Calculated properties

## W2Ta (P-3m1), on the lattice of W2Mo
LDA (VWN) results
average DOS within approximately ±0.2 eV of the Fermi level: 0.426 states/eV per atom